Computed values

When a Zn atom (bonded to 5 O; to 4 O without the defect; 2.56 Å from the defect) at an O vacancy holding two H (charge +2; as one H on metal and a hydroxyl; the missing O was bonded to 4 Zn; nearest metals Zn at 1.9 Å, Zn at 2.0 Å, Zn at 2.4 Å, Zn at 2.7 Å and Zn at 3.5 Å) in amorphous Ga-Zn-O with Ga:Zn = 1:5 is calculated with HSE06 on r²SCAN geometries (remark: such values missed their lab check; a learned potential made the glass), the quadrupole coupling C_Q of ⁶⁷Zn is -24.8 MHz.
We ran HSE06 on r²SCAN geometries on a Zn atom (bonded to 4 O; 3.89 Å from the defect) at an O vacancy (charge 0; the missing O was bonded to 1 Ga and 2 Zn; nearest metals Zn at 1.6 Å, Zn at 1.6 Å, Ga at 1.6 Å, Zn at 3.3 Å and Zn at 3.4 Å) in amorphous Ga-Zn oxide (Ga:Zn = 1:2) (remark: such values missed their lab check; a learned potential made the glass) and found that its quadrupole coupling C_Q of ⁶⁷Zn is 24.5 MHz.
When a Zn atom (bonded to 4 O; 3.20 Å from the defect) at two interstitial H from a split H2 (charge 0; as one H on metal and a hydroxyl; the metals nearest to either H are Zn at 1.6 Å, Zn at 2.4 Å, Zn at 2.5 Å, In at 2.6 Å and In at 2.7 Å) in amorphous In-Zn oxide (In:Zn = 1:5) is calculated with r²SCAN (remark: such values missed their lab check; a learned potential made the glass; includes a lasting rearrangement of the glass), the quadrupole coupling C_Q of ⁶⁷Zn is 27.4 MHz and the field-gradient asymmetry η is 0.43.
When a Zn atom (bonded to 4 O; 3.43 Å from the defect) at an O vacancy (charge 0; the missing O was bonded to 4 Zn; nearest metals Zn at 1.6 Å, Zn at 1.7 Å, Zn at 1.8 Å, Zn at 2.4 Å and Zn at 3.4 Å) in amorphous In-Zn-O with In:Zn = 1:2 is calculated with r²SCAN (remark: such values missed their lab check; a learned potential made the glass), the quadrupole coupling C_Q of ⁶⁷Zn is -23.6 MHz and the field-gradient asymmetry η is 0.33.
When a Zn atom (bonded to 4 O; 3.24 Å from the defect) at an O vacancy holding one H (charge -1; as H on metal; the missing O was bonded to 1 Ga and 3 Zn; nearest metals Ga at 1.8 Å, Zn at 2.6 Å, Zn at 2.6 Å, Zn at 2.7 Å and Ga at 2.8 Å) in amorphous Ga-Zn oxide (Ga:Zn = 1:1) is calculated with LAK on r²SCAN geometries (remark: such values missed their lab check; a learned potential made the glass; metals trap two of the electrons; includes a lasting rearrangement of the glass; the sign means little, as η is near 1), the quadrupole coupling C_Q of ⁶⁷Zn is -15.7 MHz.